Calculated properties

Task: estimate the optB86b-vdW on r2SCAN geometries result for Bi migration by the vacancy mechanism in MoN (space group Pnma) (on Mo's site, paired with a vacancy of Mo, axes b < c < a) (remark: not checked against measurements; the perfect host can distort, which makes this less sure; a structure wasn't relaxed in its final electronic state; activation energies built on it missed their lab check).
Answer: migration barrier (along [010]) 3.24 eV, upper bound on the migration barrier (in all three dimensions) 3.80 eV and top of the highest hop in which the guest moves (above the lowest guest-vacancy pair) 0.45 eV

Task: estimate the ωB97X-D3(BJ) result for the gas-phase ligand exchange Ir(hfac)(CO)2 + SiH2Cl2 → IrCl(CO)2 + SiH2ClOC(CF3)(CHC(CF3)(O)) (hfac: hexafluoroacetylacetonate).
Answer: Ir-O distance (reacting bond in the first reactant) 2.05 Å, Ir-O Mayer bond order (reacting bond in the first reactant) 0.88, Hirshfeld charge on the Ir in the first reactant 0.10 e, Si-Cl distance (reacting bond in the second reactant) 2.04 Å, Si-Cl Mayer bond order (reacting bond in the second reactant) 1.18 and Hirshfeld charge on the Si in the second reactant 0.35 e

Q: What does r2SCAN ΔSCF on r2SCAN+rVV10 geometries give for a C atom (in C2H6Pt; bonded to 3 H and Pt) of reacted Pt(MeCp)Me3 (split into C2H6Pt (on Ni and Si), C6H7 (on Ni and Si) and CH3 (on Si)) on clean NiSi(010) slab (Miller indices referred to the Pnma cell with b shortest) (coverage 0.89 per nm²) (remark: its lab check passed, but had no case like this; the thin slab distorts; the surface is metastable, as it has a lower form; other products may be lower)?
A: The core-level C 1s binding energy (from the Fermi level, calibrated to one measured line) is 283.42 eV.

Task: estimate the r2SCAN+rVV10//rev-vdW-DF2 result for the surface reaction SiH(CH3)3_ads → SiH(CH3)2_ads + CH3_ads over Cu(111) (remark: the same calculation in rev-vdW-DF2 missed its lab check; a lower path, on which other bonds change too, may exist; only an estimate, as no saddle converged).
Answer: activation barrier from the adsorbed reactant 0.94 eV and energy of the transition state relative to the gas-phase reactant 0.25 eV

Q: What does LAK on r2SCAN geometries give for an O atom (bonded to 2 Ga and 1 Zn; 1.84 Å from the defect) at an O vacancy (charge +2; the missing O was bonded to 1 Ga and 3 Zn; nearest metals Zn at 2.2 Å, Ga at 2.2 Å, Zn at 2.2 Å, Zn at 2.6 Å and Ga at 3.2 Å) in amorphous indium gallium zinc oxide with an atomic ratio of In:Ga:Zn = 2:1:3 (remark: such values missed their lab check; a learned potential made the glass; includes a lasting rearrangement of the glass)?
A: The quadrupole coupling C_Q of ¹⁷O is 4.13 MHz.

Task: estimate the r2SCAN+rVV10 result for a bilayer of GaSe-type Ga2SeTe (Se-Ga-Ga-Te from the bottom) sliding from AbbA BaaB to AbbA CbbC stacking (sites lettered from the bottom, anions in capitals) (remark: not checked against measurements; the shear stress is rough).
Answer: peak interlayer shear stress (out of AbbA BaaB stacking) 243 MPa

Task: estimate the r²SCAN result for Gd-doped polar orthorhombic ZrO2 (Pca2₁) with Gd on 12.5% of cation sites and charge-compensating vacancies on 3.12% of O sites ((001) film at +2% biaxial strain, one quasi-random Zr28Gd4O62 cell, uniform polarization reversal with the polar and spacer layers swapping roles) (remark: not checked against measurements; a more distorted form of the stress-free polar phase is lower).
Answer: energy of the reversed state relative to the start, with the dopants left in place 16.2 meV per formula unit and spontaneous polarization (half the charge switched along c) 34.8 μC/cm²

Q: What does HSE06 on r2SCAN geometries give for a Ga atom (bonded to 5 O; 3.86 Å from the defect) at an O vacancy holding one H (charge +1; as H on metal; the missing O was bonded to 1 In and 2 Ga; nearest metals Ga at 1.7 Å, In at 2.2 Å, Ga at 2.8 Å, Ga at 3.0 Å and Ga at 3.3 Å) in amorphous oxide of In and Ga in the atomic ratio 1:5 (remark: such values missed their lab check; a learned potential made the glass; includes a lasting rearrangement of the glass; the sign means little, as η is near 1)?
A: The quadrupole coupling C_Q of ⁷¹Ga is 10.8 MHz.

Task: estimate the r²SCAN result for the C–P complex (C_O–P_Si) in α-quartz SiO2 (net spin 1 μB at charge +2 and 2 μB at charge +1, in a metastable form at charge +1) (remark: one charge is never the lowest (negative U); it has rearranged away from the named sites; a lower electronic state was found; the pair isn't bound at some charges; one vibration describes it poorly; such values missed their lab check).
Answer: Huang Rhys factor (charge +2, from the geometry of charge +1) 69, effective phonon energy (charge +2, along the +2/+1 configuration coordinate) 23 meV, Huang Rhys factor (charge +1, from the geometry of charge +2) 150 and effective phonon energy (charge +1, along the +2/+1 configuration coordinate) 16 meV

Task: estimate the BEEF-vdW on rescaled rev-vdW-DF2 geometries result for Pt in place of one Mo atom 2.4 Å below the Si-terminated hexagonal MoSi2(10-11) surface (remark: the same calculation in rev-vdW-DF2 missed its lab check on pure metals).
Answer: substitution energy (Pt taken from solid Pt, Mo returned to solid Mo) 0.62 eV and segregation energy (from the like site 4.6 Å deep, negative if this site is favored) -0.73 eV

Task: estimate the rev-vdW-DF2//r2SCAN+rVV10 result for the etch step (*Si)GeCl3 + Cl(g) → *Si• + GeCl4(g) (Cl• breaking the last Ge-Si back bond, from the Ge side; once the site has reacted with 2 Cl2) on Si0.5Ge0.5(100)-(2×1) surface, each dimer atom capped by one Cl (at a site where one Ge atom starts bonded to Cl at 2.17, Cl at 2.17, Cl at 2.17, Si at 2.52 Å, 1.22 nm² cell) (remark: not checked against measurements; includes the strain of a crowded layer; its electronic state is in doubt; one random arrangement of the alloy; without the halogen atom's spin-orbit coupling).
Answer: reaction energy (from the separated reactants to the adsorbed products, before desorption) -3.50 eV

Q: What does r²SCAN give for an extra Ba atom in amorphous Si2N2O (charge 0, mean over cells) (remark: not checked against measurements; a learned potential made the glass; the guest binds to a flaw of the glass in some cells; a lower path may be missing)?
A: The barrier to migrate 10 Å from its lowest site is 5.82 eV.